Calculated properties

Within r²SCAN, Ga-site B adjacent to N-site C (BGa–CN) in wurtzite GaN [#186] is found to have a lowest energy found at a separation of 3.23 Å relative to the nearest-neighbor pair (charge state -1) of 0.39 eV, a lowest energy found at a separation of 3.73 Å relative to the nearest-neighbor pair (charge state -1) of 0.28 eV, a lowest energy found at a separation of 3.74 Å relative to the nearest-neighbor pair (charge state -1) of 0.24 eV and a lowest energy found at a separation of 4.54 Å relative to the nearest-neighbor pair (charge state -1) of 0.17 eV.
Within r²SCAN, a substitutional C dopant adjacent to a substitutional Sb dopant (CSi–SbSi) in c-Si is found to have a lowest energy found at a separation of 3.85 Å relative to the nearest-neighbor pair (charge state +1) of -0.17 eV, a lowest energy found at a separation of 4.52 Å relative to the nearest-neighbor pair (charge state +1) of -0.09 eV and a lowest energy found at a separation of 5.45 Å relative to the nearest-neighbor pair (charge state +1) of -0.12 eV.
Hf-site Sc adjacent to Hf-site Sc (ScHf–ScHf) in monoclinic HfO<sub>2</sub> was studied in r²SCAN, where its lowest energy found at a separation of 4.54 Å relative to the nearest-neighbor pair (charge state -2) equals -0.05 eV.
Zn-site In adjacent to Zn-site In (InZn–InZn) in wurtzite ZnO [#186] was studied in r²SCAN, where its lowest energy found at a separation of 4.56 Å relative to the nearest-neighbor pair (charge state +2) equals -0.14 eV.
P-site O adjacent to Ga-site Zn (OP–ZnGa) in 3C-GaP was studied in r²SCAN, where its lowest energy found at a separation of 4.52 Å relative to the nearest-neighbor pair (charge state 0) equals 0.56 eV.
Si-site B adjacent to N-site O (BSi–ON) in β-Si<sub>3</sub>N<sub>4</sub> [#176] was studied in r²SCAN, where its lowest energy found at a separation of 3.38 Å relative to the nearest-neighbor pair (charge state 0) equals 1.36 eV and its lowest energy found at a separation of 3.91 Å relative to the nearest-neighbor pair (charge state 0) equals 1.39 eV.
Si-site Ga adjacent to Ge-site Sn (GaSi–SnGe) in zinc-blende SiGe [#216] (alloy in an ordered configuration) was studied in r²SCAN, where its lowest energy found at a separation of 4.6 Å relative to the nearest-neighbor pair (charge state -1) equals -0.10 eV.
Mg on Ga's site next to Se on As's site in zinc-blende GaAs [F-43m] was studied in r²SCAN, where its lowest energy found at a separation of 4.7 Å relative to the nearest-neighbor pair (charge state 0) equals 0.44 eV.
O-site F adjacent to Al-site Zn (FO–ZnAl) in α-Al<sub>2</sub>O<sub>3</sub> was studied in r²SCAN, where its lowest energy found at a separation of 3.22 Å relative to the nearest-neighbor pair (charge state 0) equals 0.46 eV, its lowest energy found at a separation of 3.43 Å relative to the nearest-neighbor pair (charge state 0) equals 0.49 eV, its lowest energy found at a separation of 3.56 Å relative to the nearest-neighbor pair (charge state 0) equals 0.48 eV, its lowest energy found at a separation of 3.86 Å relative to the nearest-neighbor pair (charge state 0) equals 0.34 eV, its lowest energy found at a separation of 4.16 Å relative to the nearest-neighbor pair (charge state 0) equals 0.32 eV and its lowest energy found at a separation of 4.33 Å relative to the nearest-neighbor pair (charge state 0) equals 0.44 eV.
Si-site Al adjacent to O-site N (AlSi–NO) in tetragonal HfSiO<sub>4</sub> [#141] was studied in r²SCAN, where its lowest energy found at a separation of 3.3 Å relative to the nearest-neighbor pair (charge state -2) equals -0.72 eV, its lowest energy found at a separation of 3.53 Å relative to the nearest-neighbor pair (charge state -2) equals -0.75 eV, its lowest energy found at a separation of 3.99 Å relative to the nearest-neighbor pair (charge state -2) equals -0.60 eV and its lowest energy found at a separation of 4.34 Å relative to the nearest-neighbor pair (charge state -2) equals -0.75 eV.
Within r²SCAN, Zr-site Hf adjacent to O-site N (HfZr–NO) in m-ZrO<sub>2</sub> is found to have a lowest energy found at a separation of 3.88 Å relative to the nearest-neighbor pair (charge state -1) of 0.00 eV, a lowest energy found at a separation of 4.05 Å relative to the nearest-neighbor pair (charge state -1) of 0.00 eV, a lowest energy found at a separation of 4.27 Å relative to the nearest-neighbor pair (charge state -1) of -0.01 eV, a lowest energy found at a separation of 4.4 Å relative to the nearest-neighbor pair (charge state -1) of -0.01 eV, a lowest energy found at a separation of 4.47 Å relative to the nearest-neighbor pair (charge state -1) of -0.01 eV and a lowest energy found at a separation of 4.52 Å relative to the nearest-neighbor pair (charge state -1) of -0.01 eV.
Si-site Ge adjacent to Si on the C site (GeSi–SiC) in 4H-SiC was studied in r²SCAN (remark: Ge_Si–Si_C(0) can rearrange into a lower defect), where its lowest energy found at a separation of 3.61 Å relative to the nearest-neighbor pair (charge state 0) equals 0.09 eV.
Within r²SCAN, In-site Mg adjacent to P-site S (MgIn–SP) in zinc-blende InP [#216] is found to have a lowest energy found at a separation of 4.9 Å relative to the nearest-neighbor pair (charge state 0) of 0.36 eV.
Te on As's site next to Zn on Ga's site in CuAu-I ordered InGaAs2 [P-4m2] (an ordered alloy) was studied in r²SCAN, where its lowest energy found at a separation of 4.84 Å relative to the nearest-neighbor pair (charge state 0) equals 0.19 eV and its lowest energy found at a separation of 5.01 Å relative to the nearest-neighbor pair (charge state 0) equals 0.19 eV.
Zn-site Li adjacent to O-site N (LiZn–NO) in monoclinic InGaZnO<sub>4</sub> [#10] (alloy in an ordered configuration) was studied in r²SCAN, where its lowest energy found at a separation of 3.79 Å relative to the nearest-neighbor pair (charge state -2) equals -0.40 eV, its lowest energy found at a separation of 3.85 Å relative to the nearest-neighbor pair (charge state -2) equals -0.41 eV, its lowest energy found at a separation of 4.04 Å relative to the nearest-neighbor pair (charge state -2) equals -0.33 eV and its lowest energy found at a separation of 5.02 Å relative to the nearest-neighbor pair (charge state -2) equals -0.44 eV.
Within r²SCAN, O-site Cl adjacent to O-site F (ClO–FO) in monoclinic Ga<sub>2</sub>O<sub>3</sub> is found to have a lowest energy found at a separation of 3.92 Å relative to the nearest-neighbor pair (charge state +2) of 0.09 eV.
Se-site P adjacent to W-site Re (PSe–ReW) in 2H-WSe<sub>2</sub> [#194] was studied in r²SCAN, where its lowest energy found at a separation of 4.14 Å relative to the nearest-neighbor pair (charge state 0) equals 0.23 eV, its lowest energy found at a separation of 4.81 Å relative to the nearest-neighbor pair (charge state 0) equals 0.41 eV and its lowest energy found at a separation of 5.28 Å relative to the nearest-neighbor pair (charge state 0) equals 0.24 eV.
Within r²SCAN, a substitutional B dopant adjacent to a substitutional S dopant (BGe–SGe) in Ge-I is found to have a lowest energy found at a separation of 4.01 Å relative to the nearest-neighbor pair (charge state +1) of -0.12 eV, a lowest energy found at a separation of 4.71 Å relative to the nearest-neighbor pair (charge state +1) of -0.06 eV and a lowest energy found at a separation of 5.68 Å relative to the nearest-neighbor pair (charge state +1) of 0.02 eV.
A zinc divacancy (VZn–VZn) in zinc-blende ZnTe was studied in r²SCAN (remark: v_Zn–v_Zn can rearrange into a lower defect), where its lowest energy found at a separation of 6.11 Å relative to the nearest-neighbor pair (charge state -4) equals -0.48 eV.
O on N's site next to Zr on Al's site in wurtzite AlN [P63mc] was studied in r²SCAN, where its lowest energy found at a separation of 3.08 Å relative to the nearest-neighbor pair (charge state +2) equals 0.17 eV, its lowest energy found at a separation of 3.64 Å relative to the nearest-neighbor pair (charge state +2) equals -0.10 eV and its lowest energy found at a separation of 4.37 Å relative to the nearest-neighbor pair (charge state +2) equals -0.16 eV.
O-site F adjacent to Y-site Hf (FO–HfY) in cubic Y<sub>2</sub>O<sub>3</sub> [#206] was studied in r²SCAN, where its lowest energy found at a separation of 4.97 Å relative to the nearest-neighbor pair (charge state +2) equals -0.17 eV and its lowest energy found at a separation of 5.23 Å relative to the nearest-neighbor pair (charge state +2) equals -0.14 eV.
Within r²SCAN, S-site N adjacent to W-site Nb (NS–NbW) in 2H-WS<sub>2</sub> [#194] is found to have a lowest energy found at a separation of 3.96 Å relative to the nearest-neighbor pair (charge state -2) of -0.18 eV, a lowest energy found at a separation of 4.6 Å relative to the nearest-neighbor pair (charge state -2) of -0.48 eV and a lowest energy found at a separation of 5.06 Å relative to the nearest-neighbor pair (charge state -2) of -0.19 eV.
Within r²SCAN, La-site Sr adjacent to La-site Sr (SrLa–SrLa) in A-type La<sub>2</sub>O<sub>3</sub> is found to have a lowest energy found at a separation of 5.45 Å relative to the nearest-neighbor pair (charge state -2) of 0.04 eV and a lowest energy found at a separation of 5.51 Å relative to the nearest-neighbor pair (charge state -2) of -0.05 eV.
Within r²SCAN, In-site Hf adjacent to In-site Ti (HfIn–TiIn) in bixbyite In<sub>2</sub>O<sub>3</sub> is found to have a lowest energy found at a separation of 5.08 Å relative to the nearest-neighbor pair (charge state +2) of 0.03 eV and a lowest energy found at a separation of 5.13 Å relative to the nearest-neighbor pair (charge state +2) of 0.04 eV.